r2SCAN-D4//ωB97X-D3(BJ) run on electron-impact fragmentation of C4H2 gas into the positive ion CHCC⁺ and the negative ion CH⁻, parent molecule: butadiyne (remark: not checked against measurements) finished: thermochemical threshold at 0 K = 16.66 eV
scalar-relativistic r2SCAN run on neutral Cs atom interacting with a neutral Pt atom in vacuum, lowest electronic state found, spin-unrestricted finished: net number of unpaired spins at a separation of 1.6 Å = 1, net number of unpaired spins at a separation of 1.8 Å = 1, net number of unpaired spins at a separation of 2 Å = 1, net number of unpaired spins at a separation of 2.2 Å = 1, net number of unpaired spins at a separation of 2.4 Å = 1
HSE06 on r2SCAN+rVV10 geometries run on substitutional aluminum at the Hf site in the 180° polarization domain wall lying on (010) in Pca2_1 HfO2, with the tetragonal pattern reversed and the polar layers in register, which is locally Pbca, charge -1, defect at (0, 0, 0) of the non-polar parent's cell, one defect per 53 Å² of wall, wall moving with oxygen staying in its cation tetrahedron (remark: not checked against measurements) finished: clean-wall barrier for an equal wall area = 1.934 eV
PBEsol at r2SCAN's lattice run on 4H-SiC (P63mc, hexagonal), F(C) defect, 4H polytype, charge -1, Cs symmetry finished: fluorine–silicon bond distance in the defect center = 1.655 Å
ωB97M-V/SMD//B3LYP-D4 with no outer waters run on [Pd(OH)(H2O)3]⁺(aq), square planar, singlet finished: Pd partial atomic charge (IAO) = 1.02 e, IAO charge on the hydroxide ligand = -0.56 e, average IAO charge per water ligand = 0.18 e, partial charge on the most positive H atom from intrinsic atomic orbital analysis = 0.450 e
B2GP-PLYP-D3(BJ)//ωB97X-D3(BJ) run on the gas-phase ion-pair formation e⁻ + HfH3Cl → HfH3⁺ + Cl⁻ + e⁻ (remark: not checked against measurements) finished: thermochemical threshold at 0 K = 9.44 eV
r2SCAN-D4//ωB97X-D3(BJ) run on gaseous Zr(SH)2, name: bis(sulfanyl)zirconium (remark: the singlet is spin-contaminated, so the true gap may differ much; a ground state's spin is unsure) finished: singlet–triplet splitting ΔE_ST (singlet minus triplet, no ZPE) = 0.14 eV
DD-RSH-CAM run on yttrium aluminum nitride YAl3N4 (Cm, monoclinic), Ti(Al) defect, an ordered alloy, on the 2a site with 4 N neighbours at a mean 1.95 Å (remark: a further charge may be stable; this method missed its lab check) finished: highest thermodynamically stable charge state = 1 e, lowest value of q among the stable charge states = 0.00 e
r2SCAN + Boltzmann transport with a constant mean free path run on PdBi2 intermetallic (I4/mmm, tetragonal), r2SCAN structure (remark: this method missed its lab check; without dispersion, so weakly bound layers or chains may lie too far apart; the lattice has imaginary phonons at 295 K in one or more functionals) finished: single-band carrier concentration at 295 K from the absolute value of the mean R_H = 2.53 ×10²² cm⁻³, Hall mobility μ_H at 295 K per nanometer of mean free path = 1.97 cm²/Vs
PBEsol ΔSCF on r2SCAN+rVV10 geometries run on dried amorphous SiO2, with strained, exposed Si and 1.4 free OH per nm², O atom (bonded to H and O; donating an H bond to O) of intact adsorbed H2O2, coverage 0.69 per nm² (remark: not checked against measurements; one small patch, and a learned potential made the glass; the surface is metastable, as it has a lower form; less sure, as electrons probably drifted into a level that the hole pulls down) finished: O 1s core-level shift with respect to O bound to H and another O in gaseous H2O2 = -0.98 eV
ωB97M-V//ωB97X-D3(BJ) run on O⁺ loss from the rearranged gas-phase AlOCl2⁺ ion to give AlCl2 (remark: not checked against measurements; unsure, as CCSD(T) disagrees) finished: dissociation energy at 0 K = 8.21 eV
LC-ωPBE-D3(BJ)/SMD//B3LYP-D4 run on Si–Si cleavage step involving two HF molecules in aqueous silicon etching (cluster model Si(SiH3)2(OH)-SiH3), 3 further explicit waters, etchant at 1 mol/L, its parts already together, associative path (remark: this method missed its lab check; the change with temperature is unreliable) finished: lg(k/s⁻¹) per bond from Eyring theory at 80 °C and c(preassociated etchant) = 1 mol/L = -6.7
PBEsol at r2SCAN's lattice run on cubic Y2O3, H(i) defect, charge +1, C1 symmetry, local vibrational mode: the 3rd highest of 3, a bend or wag of H across its bond to O finished: harmonic wavenumber ν̃ = 860 cm⁻¹
PBEsol at r2SCAN's lattice run on indium gallium zinc oxide InGaZnO4 (P2/m, monoclinic), (Si(Ga)–V(O)) defect complex, Ga and Zn ordered in rows, charge +1, C1 but nearly Cs symmetry, local vibrational mode: the highest of 4, mainly a stretch of O-Si (remark: its lab check passed, but had no case like this) finished: harmonic wavenumber ν̃ = 882 cm⁻¹
optB88-vdW//rev-vdW-DF2 run on reaction cyclo[C(CH2CH3)(O)CHCHCHCHCH]* → PhEt* + O* on Mo(110), PhEt: ethylbenzene (remark: the same calculation in rev-vdW-DF2 missed its lab check) finished: transition-state energy relative to the adsorbed reactant = 0.11 eV
HSE06 ΔSCF on r2SCAN geometries run on magnesium oxide MgO (Fm-3m, cubic), Ge(Mg) defect, charge +2, atom: O with 1 Ge at 1.94 Å and 5 Mg at 2.14 to 2.33 Å, 1.9 Å from the defect (remark: such values missed their lab check) finished: ΔBE(O 1s) vs. defect-free bulk = 1.56 eV